* Gd2ZrO5 (Cmcm): HSE06 max. atomic spin moment m_s 6.910 Bohr magnetons
* In5Al (Fmmm), neutral In monovacancy (VIn) (10-fold site), 24-atom cell, In-rich: PBEsol (remark: doubtful) formation enthalpy 0.31 eV
* Pd2AuBi4 (R-3m), (10-11) surface, 3.9 Å film: HISS computed band gap 0.00 eV
* RbCl2 (I4/mmm), (100) surface, 6.7 Å film: HISS ionization potential (IP) 6.48 eV